{"compound": "gallium arsenide", "system": "tungsten replacing gallium, total spin moment of 2 μB in the +1 charge state and 1 μB in the 0 charge state", "method": "HSE06 hybrid DFT", "remark": "the spin is unsure; such barriers missed their lab check, and real ones can be far lower", "non-radiative electron-capture barrier by Marcus theory, starting from charge state +1 [eV]": 0.46}
{"compound": "zinc-blende GaP", "space_group": "F-43m", "system": "Ni on Ga's site, net spin 3 μB at charge 0 and 2 μB at charge -1", "method": "HISS", "remark": "the carrier changes its orbital on the way; a real capture probably passes through an excited state; such barriers missed their lab check, and real ones can be far lower", "ΔE_b for h⁺ capture (Marcus), initial charge state -1 [eV]": 0.01}